Calculated properties

Crystal & Space group & Case & Method & Remark & Result \\
\hline
WNi$_{4}$ & I4/m & - & r2SCAN with spin–orbit coupling + Boltzmann transport & the same calculation in r2SCAN missed its lab check & ρ$_{ph}$ along the a axis at 373 K 47.0 μΩ cm; c-axis phonon-limited resistivity at 373 K 25.1 μΩ cm; average electrical resistivity over crystal directions at 373 K, phonon scattering only 36.4 μΩ cm \\
pristine p(2×2)-reconstructed Ge(100) with buckled dimers & - & N atom (bonded to 2 C and Zr, and to Ge of the surface; one of 2 alike) of intact adsorbed ZrCp(NMe2)3, areal coverage of 0.78 per square nanometer & HSE06 ΔSCF on r2SCAN+rVV10 geometries & its lab check passed, but had no case like this & N 1s BE (vs. E$_{vac}$ of the adsorbate-free surface, one-point calibration to experiment) 404.18 eV \\
hydroxylated (001) surface of monoclinic HfO$_{2}$ with 7.6 bridging OH groups per nm² & - & band of the Mo-O stretch of O bonded to Mo (one mode per cell) at the reacting site after the step O-H* + O-MoO2Cl* → (O)2MoO2* + HCl (earlier: MoO2Cl2 binds at O-H and loses Cl as HCl), A$_{cell}$ = 1.1 nm² & r2SCAN+rVV10 & such values missed their lab check in r2SCAN+rVV10; the product may have lower forms & vibrational frequency in the harmonic approximation 1021 1/cm; harmonic vibrational frequency upon H-to-D isotopic substitution 1020 1/cm \\
a-InZnO (In:Zn = 1:5) & - & O atom (of a hydroxyl; neighbours Zn at 2.04 Å (which has 4 O), Zn at 2.05 Å (4 O), In at 2.14 Å (5 O); H at 0.979 Å; 0.98 Å from the defect) at interstitial H (charge +1; as a hydroxyl; nearest metals In at 2.5 Å, Zn at 2.5 Å, Zn at 2.6 Å, Zn at 2.8 Å and Zn at 2.8 Å), spectrum broadened by 1 eV, photon energies calibrated using the experimental ZnO peak & r2SCAN with a full core hole & not checked against measurements; a learned potential made the glass; includes a lasting rearrangement of the glass & O K-edge absorption intensity at the top of peak 1 of 2 (as a cross section) 0.96 Mb; O K-edge XAS intensity at the top of peak 2 of 2 (as a cross section) 1.68 Mb \\
tetragonal (P42/nmc) HfO2 with Y on 6.25% of the cation sites and Nb on 6.25% of the cation sites & - & clamped to the polar phase's (001) plane at -2% biaxial strain, in its own lowest orientation, one quasi-random Hf28Y2Nb2O64 cell & r2SCAN meta-GGA & the same calculation in r2SCAN+rVV10 missed its lab check; the tetragonal cell is distorted, and is tetragonal only on average & energy referenced to the polar Pca21 film 30.7 meV per formula unit \\
Cl diffusion along the coincidence interface of Cu(001) with TiN(001) & - & 13:9 supercell match, relative rotation 33.7°, with the strain (1.5% and 1.5%) applied to TiN & RPBE & the same calculation in r2SCAN missed its lab check; an idealized interface; may depend on the cell's width & activation energy for migration of the Cl interstitial or interstitialcy along [110] 1.00 eV; activation energy for migration of the Cl interstitial or interstitialcy along [$\bar{1}$10] 1.00 eV \\
thermal ALD of W on W(110) from WBr5, then (CH3)2NNH2 & - & doses: 10 Pa for 2 s then 100 Pa for 10 s, with 5 s purges & a mean-field microkinetic model on rev-vdW-DF2 (worse than guessing on published processes) & this model missed its lab check; saturation is unsure, as dense layers rebuild the surface; no growth of W, with solid C favoured; that may be false, as this functional puts deposition too far uphill & net growth per cycle (GPC) of W at 300 °C 0.00 atoms/nm²; net growth per cycle (GPC) of W at 400 °C 0.020 atoms/nm² \\
hexagonal La2O3 & P-3m1 & Ge on La's site next to Y on La's site, charge 0, spin 1/2, about Cs symmetry, nucleus: Y with 7 O at 2.24 to 2.55 Å, part of the defect, 3.41 Å from the atom with the most spin & r2SCAN on HSE06 geometries & this charge is never the stable one & Voronoi atomic spin population ρ 0.004 electrons \\
the second intermediate in the aqueous oxidation of the Ge-Si bond of Ge(SiH3)F2-SiH3 (a cluster model of SiGe) by HO2⁻ & - & 3 further explicit waters, etchant at 1 mol/L, multistep oxidation; at this point: with the bond whole & B3LYP-D4/C-PCM & - & Ge-Si bond distance (bond to the leaving group) 2.770 Å \\
(011)-twinned MnP-type NiSi with Si replaced by Co at the twin boundary & - & 1.51 solutes per nm² of boundary & LDA + Landauer transport & the same calculation in r2SCAN missed its lab check on pure metals' clean boundaries; the solute hardly binds there; the solute's site lies off the boundary plane; what a magnetic solute adds depends strongly on the functional; may not be converged & AR_↑ 4.68 fΩ m²; spin-resolved specific resistance (spin down) 4.45 fΩ m² \\
interfacial diffusion of N at the Ir(111)/α-Al$_{2}$O$_{3}$(0001) coincidence interface with Al termination & - & 3:1 supercell match, relative rotation 30°, with the strain (-1.1% and -1.1%) applied to Al$_{2}$O$_{3}$ & DFT (PBEsol) & the same calculation in r2SCAN missed its lab check; an idealized interface; the cell's two interfaces act on each other across the thin layer & energy of substitutional N relative to the lowest-energy N configuration there 0.66 eV; relative energy of interstitial N, referenced to the most stable N state there 0.00 eV \\
clean aluminum (111) surface & - & ordered monolayer of the carboxylic acid C3H6O2 (R-COOH → RCOO* + ½ H2, R = ethyl) & rev-vdW-DF2 & not checked against measurements; a thicker slab binds a little more weakly; a small difference, which magnifies errors & reaction energy ΔE$_{r}$ per molecule inserted into the monolayer (from 3.63 to 4.15 molecules/nm², negative if downhill) -2.1 eV; reaction energy ΔE$_{r}$ per molecule inserted into the monolayer (from 4.15 to 4.84 molecules/nm², negative if downhill) -2.1 eV \\
excess Ru atom in non-crystalline AlN & - & ensemble mean over amorphous models, lowest-energy site in each & PBEsol on r2SCAN geometries & not checked against measurements; a learned potential made the glass; charge or spin leaves the guest in some cells; inside a band & trap level E$_{t}$ − E$_{v}$ (3+/2+) -0.03 eV \\
Pca2₁ HfO$_{2}$ with Al on 12.5% and Mo on 6.25% of the cation sites & - & fully relaxed, one Hf$_{26}$Al$_{4}$Mo$_{2}$O$_{64}$ SQS, uniform shift-across (SA) switching path through Pbcm, O passing through the cation planes & DFT-LDA & the same calculation in r2SCAN+rVV10 missed its lab check; real films switch at far lower fields & theoretical intrinsic coercivity from the steepest slope of the polarization-reversal path, forward 14.8 MV/cm; intrinsic E$_{c}$ from the steepest slope of the path (backward) 16.4 MV/cm \\
a-GaZnO (Ga:Zn = 2:1) & - & Ga atom (bonded to 5 O; to 4 O without the defect; 2.87 Å from the defect) at interstitial H (charge -1; as H on metal; nearest metals Zn at 1.6 Å, Ga at 1.9 Å, Ga at 2.9 Å, Ga at 2.9 Å and Ga at 3.0 Å) & r2SCAN meta-GGA & not checked against measurements; a learned potential made the glass; usually not the lowest form at this charge; without the cell's charged background, about 0.2 eV higher per unit of positive charge; with the core hole its sign may differ & initial-state ΔBE(Ga 1s) vs. the Ga mean in the defect-free film -0.13 eV; change in the atom's initial-state Ga 1s binding energy on introducing the defect -0.09 eV \\
LiTaO$_{3}$ & R3c & LiNbO$_{3}$-type, equibiaxial tensile strain in the (11$\bar{2}$0) plane, relaxed along the plane normal & r2SCAN meta-GGA & past the first instability in r2SCAN; on a coarse k-mesh that may miss the band edges & E$_{g}$ at the highest stress reached with r2SCAN 3.58 eV \\
cubic Y2O3 & Ia-3 & Ge on Y's site next to N on O's site, charge +3, spin 1/2, on the Y site with 6 O at a mean 2.28 Å, about C1 symmetry, nucleus: O with 1 Ge at 1.93 Å and 3 Y at 2.35 to 2.40 Å, 2.93 Å from the atom with the most spin & DD-PBE0 on HSE06 geometries & - & isotropic part of the ¹⁷O hyperfine tensor -3.91 MHz; ¹⁷O dipolar hyperfine coupling T (A∥ = a$_{iso}$ + 2T) -2.24 MHz; nuclear quadrupole coupling constant of ¹⁷O -4.77 MHz; Voronoi atomic spin population ρ 0.012 electrons \\
In-Ga-Zn oxide (amorphous, 3:1:2 metal atomic ratio) & - & Zn atom (bonded to 4 O; 2.73 Å from the defect) at an O vacancy with one H 2.8 Å away (charge -1; as H on metal; the missing O was bonded to 1 In, 1 Ga and 2 Zn; the metals nearest to the vacant site are Ga at 1.5 Å, In at 1.8 Å, Zn at 2.7 Å, Zn at 2.9 Å and Zn at 3.0 Å) & r2SCAN meta-GGA & not checked against measurements; a learned potential made the glass; it may ionize in a larger cell; metals trap two of the electrons, and in HSE06 such forms are almost never as stable as charge +1; without the cell's charged background, about 0.2 eV higher per unit of positive charge; with the core hole its sign may differ & initial-state ΔBE(Zn 1s) vs. the Zn mean in the defect-free film 0.18 eV; change in the atom's initial-state Zn 1s binding energy on introducing the defect 0.02 eV \\
InGaZnO$_{4}$ & P2/m & Li$_{\mathrm{Zn}}$–Li$_{\mathrm{Zn}}$ center, Ga and Zn ordered in rows, charge -1, spin 1/2, about Cs symmetry, nucleus: O with 2 Ga at 1.86 to 2.12 Å and 2 Zn at 2.03 Å, 2.67 Å from the atom with the most spin & r2SCAN on HSE06 geometries & in a test radical the isotropic part was over 25% off the all-electron value & isotropic part of the ¹⁷O hyperfine tensor -5.47 MHz; ¹⁷O dipolar hyperfine coupling T (A∥ = a$_{iso}$ + 2T) -9.09 MHz \\
In-Ga-Zn oxide (amorphous, 5:1:3 metal atomic ratio) & - & O atom (neighbours Ga at 1.88 Å (which has 3 O), In at 2.05 Å (5 O), In at 2.18 Å (6 O); 2.96 Å from the defect) at an O vacancy (charge 0; the missing O was bonded to 1 In, 1 Ga and 1 Zn; nearest metals Ga at 1.4 Å, Zn at 1.6 Å, In at 2.1 Å, Zn at 3.3 Å and Zn at 3.4 Å), spectrum broadened by 1 eV, photon energies calibrated using the experimental ZnO peak & LAK with a full core hole on r2SCAN geometries & not checked against measurements; a learned potential made the glass & O K-edge absorption intensity at the top of peak 1 of 3 (as a cross section) 0.84 Mb; O K-edge XAS intensity at the top of peak 2 of 3 (as a cross section) 0.88 Mb; σ$_{abs}$ at the 3rd of 3 O K-edge peaks 0.31 Mb \\
clean rhodium (111) surface & - & ordered monolayer of the thiol C11H25NS (R-SH → RS* + ½ H2, R = 11-aminoundecyl) & optB88-vdW on rev-vdW-DF2 geometries & this kind of calculation missed its lab check & packing density with the lowest energy per molecule among 4.02, 4.6 and 5.36 4.02 molecules/nm² \\
4H-SiC & - & S$_{\mathrm{C}}$–N$_{\mathrm{i}}$ center, 4H polytype, charge 0, spin 1/2, on the hexagonal site of C, about C1 symmetry, nucleus: S with 1 N at 1.59 Å and 3 Si at 2.07 to 2.37 Å, part of the defect, 2.14 Å from the atom with the most spin & PBEsol on HSE06 geometries & this charge is never the stable one & ³³S quadrupolar coupling constant C$_{Q}$ -30.8 MHz; Voronoi atomic spin population ρ 0.022 electrons \\
CoSi & P2$_{1}$3 & V_Si–H complex, hydrogen with 3 Co in its first coordination shell & PBEsol on rescaled r2SCAN geometries & not checked against measurements & interstitial H–vacancy binding energy without zero-point correction (positive = attractive) 1.34 eV; vacancy trap binding energy for the hydrogen interstitial (attraction positive, r2SCAN ZPVE included) 1.36 eV \\
decomposition of HCOOH* into HCOO* and H* over Ir(111) with MeCp preadsorbed at 1.9 × 10¹⁴ cm⁻² & - & lateral cell area: 1.61 nm² & harmonic transition-state theory on rev-vdW-DF2 & this method missed its lab check on clean surfaces' barriers & decadic logarithm of the forward rate coefficient in s⁻¹ at 200 °C 12.4; decadic logarithm of the forward rate coefficient in s⁻¹ at 300 °C 12.4; decadic logarithm of the forward rate coefficient in s⁻¹ at 400 °C 12.5; log₁₀(k_−1/s⁻¹), reverse step, per site with θ = 1 for each reacting adsorbate, T = 300 °C 7.2 \\
gas-phase reaction HfBr(OMe)3 → Hf(OMe)3 + Br & - & - & a collision-limit estimate on PBE0-D3(BJ) & not checked against measurements & log₁₀ of the upper-bound high-pressure-limit rate coefficient in s⁻¹ at 200 °C -31.5; log₁₀ of the upper-bound high-pressure-limit rate coefficient in s⁻¹ at 300 °C -22.9; log₁₀ of the upper-bound high-pressure-limit rate coefficient in s⁻¹ at 400 °C -16.8 \\
cubic InP & F$\bar{4}$3m & Si$_{\mathrm{In}}$–V$_{\mathrm{P}}$ center, charge +1, spin 1/2, about Cs symmetry, nucleus: In with 4 P at 2.54 to 2.61 Å, 4.03 Å from the atom with the most spin, mean of 2 alike & r2SCAN on HSE06 geometries & the isotropic part lacks core polarization; in a test radical the isotropic part was over 25% off the all-electron value & ¹¹⁵In isotropic hyperfine constant 173 MHz; ¹¹⁵In anisotropic HF coupling A$_{aniso}$ (A∥ = A$_{iso}$ + 2A_aniso) 14.7 MHz \\
gaseous CF3OCH3 & - & name: methyl trifluoromethyl ether & binary-encounter-Bethe (BEB) theory on G0W0 levels//ωB97X-D3(BJ) & this method missed its lab check & σ$_{max}$ (total electron-impact ionization) 9.12 Å² \\
outward diffusive transport of N at the mixed Si–Ti termination of TiSi(210) & - & axes b < c < a, the most weakly bound atom of an adsorbed layer of 10.3 N atoms/nm² (10 per cell), with the others left on the surface, from its most stable site up to 2.15 Å deep to that on the surface & BEEF-vdW on rescaled rev-vdW-DF2 geometries & not checked against measurements; the layer reconstructs the surface, and other reconstructions may be lower & overall activation barrier E$_{a}$ (not ZPE-corrected) 1.81 eV \\
In-Ga-Zn oxide (amorphous, 4:1:1 metal atomic ratio) & - & Ga atom (with a share of the trapped electrons; neighbours O at 1.88, 1.89 and 1.90 Å; nearest metal In at 2.73 Å; 1.61 Å from the defect) at an O vacancy (charge 0; the missing O was bonded to 2 In and 1 Ga; nearest metals Ga at 1.6 Å, In at 1.8 Å, In at 2.5 Å, In at 3.3 Å and In at 3.5 Å) & r2SCAN meta-GGA & such values missed their lab check; a learned potential made the glass & gallium-71 quadrupolar coupling C_Q 9.7 MHz; η (EFG) 0.47 \\
In-Ga-Zn oxide (amorphous, 2:1:2 metal atomic ratio) & - & O atom (bonded to 1 In, 1 Ga and 1 Zn at 1.84 to 2.11 Å), defect-free, melt-quenched sample 5 & LAK on r2SCAN geometries & such values missed their lab check; a learned potential made the glass & C_Q(¹⁷O) 5.12 MHz \\
a-InGaO (In:Ga = 3:1) & - & O atom (bonded to 4 In; 3.24 Å from the defect) at an O vacancy with one H 2.3 Å away (charge -1; as H on metal; the missing O was bonded to 3 In; the metals nearest to the vacant site are In at 1.3 Å, In at 2.0 Å, In at 2.5 Å, In at 3.7 Å and In at 3.8 Å) & r2SCAN meta-GGA & such values missed their lab check; a learned potential made the glass; the structure isn't a minimum in HSE06; it may ionize in a larger cell; metals trap two of the electrons, and in HSE06 such forms are almost never as stable as charge +1 & C_Q(¹⁷O) 1.69 MHz; η (EFG) 0.35 \\
amorphous In-Ga oxide (In:Ga = 1:1) & - & Ga atom (bonded to 4 O; 3.87 Å from the defect) at interstitial H (charge -1; as H on metal; nearest metals Ga at 1.8 Å, In at 1.9 Å, In at 3.0 Å, In at 3.6 Å and In at 3.7 Å) & LAK on r2SCAN geometries & such values missed their lab check; a learned potential made the glass; usually not the lowest form at this charge; includes a lasting rearrangement of the glass & gallium-71 quadrupolar coupling C_Q 25.5 MHz \\